cubic ZnS (F-43m) with In/(In+Zn) = 6.25% (1.6×10²¹ cm⁻³), periodically repeated neutral dopants, lattice constants fixed at the undoped r2SCAN values, no SOC / HSE06 on r²SCAN geometries (remark: not checked against measurements) / magnetic moment per dopant atom: 1 μB / magnetisation projected onto the In atom: 0.34 μB / magnetization on the sites adjacent to In: 0.38 μB
indium-doped 4H-SiC (P6_3mc) with [In_Si] = 7.6×10²⁰ cm⁻³ (1.56% of that sublattice), neutral impurity under periodic boundary conditions, hexagonal-layer site surrounded by 4 C, site-symmetry group 3m, cell held at the undoped r2SCAN lattice, without spin-orbit coupling / TASK on r²SCAN geometries (remark: not checked against measurements; another form is close in energy, and other methods may prefer it; its carriers are neither clearly free nor bound) / magnetic moment per dopant atom: 0.17 μB / magnetisation projected onto the In atom: 0.01 μB / magnetization on the sites adjacent to In: 0.05 μB
F-43m GaAs with [Pb_Ga] = 1.4×10²¹ cm⁻³ (6.25% of Ga sites), periodically repeated neutral dopants, lattice constants fixed at the undoped r2SCAN values, no SOC / HSE06 on r²SCAN geometries (remark: not checked against measurements; unreliable, as the coarse k-mesh may polarize the carriers falsely; its carriers are neither clearly free nor bound) / magnetic moment per dopant atom: 0.98 μB / magnetisation projected onto the Pb atom: 0.15 μB / magnetization on the sites adjacent to Pb: 0.34 μB
Si (Fd-3m) with V on 3.12% of the Si sites (1.5×10²¹ cm⁻³), periodic array of neutral dopants, at the undoped r2SCAN lattice, no spin-orbit coupling / DFT (r2SCAN) (remark: not checked against measurements; its carriers are neither clearly free nor bound) / magnetic moment per dopant atom: 2.94 μB / magnetisation projected onto the V atom: 2.26 μB / magnetization on the sites adjacent to V: -0.03 μB
InGaZnO4 (R3m) with Ta on 11.1% of the Zn sites (1.4×10²¹ cm⁻³), crystal with Ga and Zn in separate layers, periodic array of neutral dopants, at the undoped r2SCAN lattice, site symmetry m, no spin-orbit coupling / TASK on r²SCAN geometries (remark: not checked against measurements; another form is close in energy, and other methods may prefer it) / magnetic moment per dopant atom: 1.15 μB / magnetisation projected onto the Ta atom: 0.81 μB / magnetization on the sites adjacent to Ta: -0.04 μB
cubic SrTiO$_{3}$ (Pm-3m) with Nb/(Nb+Ti) = 12.5% (2.1×10²¹ cm⁻³), periodically repeated neutral dopants, lattice constants fixed at the undoped r2SCAN values, no SOC / HSE06 on r²SCAN geometries (remark: not checked against measurements; forms that distort the whole host were lower; unreliable, as the coarse k-mesh may polarize the carriers falsely) / magnetic moment per dopant atom: 0.29 μB / magnetisation projected onto the Nb atom: 0.00 μB / magnetization on the sites adjacent to Nb: -0.01 μB
4H-SiC (P63mc) with Bi on 0.781% of the Si sites (3.8×10²⁰ cm⁻³), periodic array of neutral dopants, site beside 4 C (quasi-cubic), at the undoped r2SCAN lattice, site symmetry 3m, no spin-orbit coupling / LAK on r²SCAN geometries (remark: not checked against measurements; another form is close in energy, and other methods may prefer it) / magnetic moment per dopant atom: 0.93 μB / magnetisation projected onto the Bi atom: 0.15 μB / magnetization on the sites adjacent to Bi: 0.33 μB
Si-doped AlP (F-43m, 7.6×10²⁰ cm⁻³, 3.12% of P sites substituted), periodic doping, neutral charge state, lattice vectors held at pristine r2SCAN values, -43m symmetry at the dopant, SOC off / HSE06 on r²SCAN geometries (remark: not checked against measurements; another form is close in energy, and other methods may prefer it; unreliable, as the coarse k-mesh may polarize the carriers falsely; its carriers are neither clearly free nor bound) / magnetic moment per dopant atom: 1 μB / magnetisation projected onto the Si atom: 0.14 μB / magnetization on the sites adjacent to Si: 0.07 μB
V-substituted SiGe (F-43m, Si-site dopant fraction 6.25%, dopant concentration 1.5×10²¹ cm⁻³), ordered alloy, neutral dopants in a periodic supercell, undoped r2SCAN lattice parameters, without SOC / DFT (r2SCAN) (remark: not checked against measurements) / magnetic moment per dopant atom: 2.45 μB / magnetisation projected onto the V atom: 2.18 μB / magnetization on the sites adjacent to V: -0.11 μB
P63mc 4H-SiC with 2.78% Tl occupancy of the Si sublattice (1.3×10²¹ cm⁻³), neutral impurity under periodic boundary conditions, hexagonal-layer site surrounded by 4 C, site-symmetry group 3m, cell held at the undoped r2SCAN lattice, without spin-orbit coupling / TASK on r²SCAN geometries (remark: not checked against measurements; another form is close in energy, and other methods may prefer it; its carriers are neither clearly free nor bound) / magnetic moment per dopant atom: 0.96 μB / magnetisation projected onto the Tl atom: 0.08 μB / magnetization on the sites adjacent to Tl: 0.33 μB
2H-WS$_{2}$ (space group P63/mmc) with Mn replacing 4.17% of the W atoms (7.7×10²⁰ cm⁻³), bulk layered host, neutral dopants in periodic supercell geometry, lattice held at undoped r2SCAN+rVV10 values, site sym. mm2, w/o SOC / LAK on r²SCAN+rVV10 geometries (remark: not checked against measurements; another form is close in energy, and other methods may prefer it) / magnetic moment per dopant atom: 1 μB / magnetisation projected onto the Mn atom: 2.15 μB / magnetization on the sites adjacent to Mn: -0.30 μB
Ti-doped GaN (P63mc, 6.25% of Ga sites substituted, 2.7×10²¹ cm⁻³), dopants neutral and periodically arranged, cell fixed at undoped r2SCAN, Wyckoff site symmetry m, no SOC / HSE06 on r²SCAN geometries (remark: not checked against measurements; another form is close in energy, and other methods may prefer it) / magnetic moment per dopant atom: 1 μB / magnetisation projected onto the Ti atom: 0.85 μB / magnetization on the sites adjacent to Ti: -0.03 μB
β-Ga2O3 (C2/m) with Mn on 8.33% of the Ga sites (3.2×10²¹ cm⁻³), periodic array of neutral dopants, site beside 6 O, at the undoped r2SCAN lattice, site symmetry m, no spin-orbit coupling / TASK on r²SCAN geometries (remark: not checked against measurements; another form is close in energy, and other methods may prefer it) / magnetic moment per dopant atom: 4 μB / magnetisation projected onto the Mn atom: 3.86 μB / magnetization on the sites adjacent to Mn: -0.05 μB
beryllium-doped 4H-SiC (P6_3mc) with [Be_C] = 7.6×10²⁰ cm⁻³ (1.56% of that sublattice), periodic supercell, dopant charge state q = 0, k site next to 4 Si, undoped r2SCAN cell parameters, site point group 3m, SOC not included / HSE06 on r²SCAN geometries (remark: not checked against measurements; another form is close in energy, and other methods may prefer it) / magnetic moment per dopant atom: 2 μB / magnetisation projected onto the Be atom: 0.40 μB / magnetization on the sites adjacent to Be: 0.41 μB
Ge-doped AlP (F-43m, 7.6×10²⁰ cm⁻³, 3.12% of P sites substituted), periodic doping, neutral charge state, lattice vectors held at pristine r2SCAN values, -43m symmetry at the dopant, SOC off / LAK on r²SCAN geometries (remark: not checked against measurements; another form is close in energy, and other methods may prefer it; its carriers are neither clearly free nor bound) / magnetic moment per dopant atom: 1 μB / magnetisation projected onto the Ge atom: 0.22 μB / magnetization on the sites adjacent to Ge: 0.07 μB
2H-WSe$_{2}$ (space group P63/mmc) with N replacing 1% of the Se atoms (3.2×10²⁰ cm⁻³), non-SOC calculation, bulk layered phase, ordered array of charge-neutral dopants, undoped lattice constants from r2SCAN+rVV10 / LAK on r²SCAN+rVV10 geometries (remark: not checked against measurements; its carriers are neither clearly free nor bound) / magnetic moment per dopant atom: 0.89 μB / magnetisation projected onto the N atom: 0.13 μB / magnetization on the sites adjacent to N: 0.06 μB